Simulation summary

V2Pd9Sb (P4/mmm) by r²SCAN -> magnetization M 0.00 Bohr magnetons per atom
FeGe(BO3)2 (P-1) by r²SCAN+U -> magnetization M 0.00 Bohr magnetons per atom